DFT results

Compound  Symmetry  System  Method  Remark  Result
AlIn2Mg9  P4/mmm  neutral Al(i) defect, 48-atom cell  v2-sregTM  -  density of states within about 0.4 eV of the Fermi level 0.397 states/eV per atom
Zn2YBaGe2  P63/mmc  Ag(Zn) defect, 1 in 12  PBEsol  -  density of states within about 0.4 eV of the Fermi level 0.519 states/eV per atom
AlNi2Nb  P63/mmc  Ga(Al) defect, 1 in 8  PBEsol  -  density of states within about 0.4 eV of the Fermi level 0.575 states/eV per atom
hafnium tritelluride  P21/m  Sn(Hf) defect, 12.5% Sn  rVV10  doubtful  density of states within about 0.4 eV of the Fermi level 0.438 states/eV per atom
Al5Cu3Ir2  C2/m  neutral Ir(i) defect, 30-atom cell  r2SCAN+D3(BJ)  -  density of states within about 0.4 eV of the Fermi level 0.303 states/eV per atom
Pt3RhCa2  R-3m  Ir(Pt) defect, 1 in 12  LDA  -  density of states within about 0.4 eV of the Fermi level 0.499 states/eV per atom
Cs4PdPtNi2H12  C2/m  -  r2SCAN+rVV10  -  density of states within about 0.4 eV of the Fermi level 0.148 states/eV per atom
ZnNi6Mn  P-6m2  -  HSE06  -  density of states within about 0.4 eV of the Fermi level 0.334 states/eV per atom; spin polarisation near the Fermi level -34.80 %; largest spin moment on one atom 3.931 μB
Sc5Sb4Bi  Immm  Sn(Sb) defect (site 2 of 2), 25% Sn  MS-PBEl  -  density of states within about 0.4 eV of the Fermi level 0.323 states/eV per atom
B8 aluminum monophosphide  -  neutral v(P) defect, 48-atom cell  HSEsol  -  density of states within about 0.4 eV of the Fermi level 0.102 states/eV per atom
MnGaGe  I4/mmm  neutral Ga vacancy, 30-atom cell  r2SCAN+rVV10  -  density of states within about 0.4 eV of the Fermi level 0.487 states/eV per atom; spin polarisation near the Fermi level -23.17 %; net spin moment of the cell 31.41 μB; largest spin moment on one atom 3.402 μB
InFeMn7Nb3  P3m1  -  GAM  -  density of states within about 0.4 eV of the Fermi level 1.325 states/eV per atom
bcc gold  -  -  r²SCAN  -  density of states within about 0.4 eV of the Fermi level 0.267 states/eV per atom
Zr2Hf3C4N  R-3m  P(N) defect, 1 in 4  r2SCAN+rVV10  -  density of states within about 0.4 eV of the Fermi level 0.160 states/eV per atom
NiCo4V4  I4/mmm  -  PBEsol  -  density of states within about 0.4 eV of the Fermi level 1.170 states/eV per atom; energy of mixing from V4Co5 and V4Ni5 in the I4/mmm structure 6.514 meV/atom
In6YLa  P4/mmm  Al(In) defect (next to 8 In, 2 La and 2 Y), 1 in 24  HSE06  -  density of states within about 0.4 eV of the Fermi level 0.387 states/eV per atom
ZnPtHfMg  F-43m  -  HSE06  -  density of states within about 0.4 eV of the Fermi level 0.343 states/eV per atom
InHf2Te4  P2/m  neutral v(Te) defect (5-fold site), 28-atom cell  r²SCAN  -  density of states within about 0.4 eV of the Fermi level 0.410 states/eV per atom
CrIrGa2  Fm-3m  Ge substituting for Ga, 1 in 16  PBEsol  -  density of states within about 0.4 eV of the Fermi level 0.724 states/eV per atom; spin polarisation near the Fermi level -33.09 %; net spin moment of the cell 22.74 μB; largest spin moment on one atom 2.775 μB
Al3ZrSc12  P4/mmm  -  PBEsol  -  density of states within about 0.4 eV of the Fermi level 1.277 states/eV per atom
Cu4IrHf  F-43m  Sc(Hf) defect, 1 in 4  BEEF-vdW  -  density of states within about 0.4 eV of the Fermi level 0.647 states/eV per atom
Sn3GaMg4  P4/mmm  neutral Ga(Sn) defect (site 1 of 2), 32-atom cell  r²SCAN  doubtful  density of states within about 0.4 eV of the Fermi level 0.408 states/eV per atom
Pt8Rh  I4/mmm  -  r2SCAN+SOC  -  density of states within about 0.4 eV of the Fermi level 1.439 states/eV per atom
GaV3N  Cmcm  neutral Va(N) defect, 30-atom cell  HSE06  -  density of states within about 0.4 eV of the Fermi level 0.461 states/eV per atom